| formula | system | method | remark | result |
|---|---|---|---|---|
| hydroxyl-covered (0001) face of alpha-Al<sub>2</sub>O<sub>3</sub> bearing 15.3 bridged OH groups per square nanometre | Al atom (in C3H7AlO; bonded to O, and to 3 O of the surface) of the adsorbed product of the step O-H* + O-AlMe(OiPr)* → (O)2Al(OiPr)* + CH4 (earlier: AlMe2(OiPr) monomer binds at O-H and loses Me as CH4), coverage 0.73 × 10¹⁴ cm⁻² | HSE06 ΔSCF on r²SCAN+rVV10 geometries | its lab check passed, but had no case like this; its calibration, in a metal, may not carry over; the product may have lower forms | Al 2p3/2 XPS peak position on a binding-energy scale zeroed at the adsorbate-free surface's vacuum level and calibrated with one measured line 77.59 eV |
| clean (110) surface of RuAl | surface Al atom (bonded to 6 Ru and 3 Al, and to F of the adsorbate; 0.1 Å above the adsorbate-free surface's top heavy atom) beside intact adsorbed TaF5, coverage 1.00 × 10¹⁴ cm⁻² | PBEsol ΔSCF on r²SCAN+rVV10 geometries | its lab check passed, but had no case like this; its calibration, in a metal, may not carry over | Fermi-referenced Al 2p3/2 XPS binding energy calibrated to a single measured peak 72.39 eV |
| clean (110) surface of NiAl | surface Al atom (bonded to 6 Ni and 3 Al, and to O and C of the adsorbate; 0.1 Å above the adsorbate-free surface's top heavy atom; one of 2 alike) beside intact adsorbed Mo(CO)6, coverage 1.08 × 10¹⁴ cm⁻² | r²SCAN ΔSCF on r²SCAN+rVV10 geometries | its lab check passed, but had no case like this; its calibration, in a metal, may not carry over; at best metastable, as a reacted form is lower | Fermi-referenced Al 2p3/2 XPS binding energy calibrated to a single measured peak 73.01 eV |